Simulation summary

Formula; Space group; Method; E_f [eV per atom]
MnIr2Al4; R-3m; MACE-MPA-0 (machine-learned potential); -0.73
Cd2Zn3SSe4; C2; DFT (PBEsol); -0.65
Ti₅Mo₃; Pmm2; r2SCAN+SOC; -0.05
ThPbI₂Br₄; Cc; r2SCAN meta-GGA; -1.62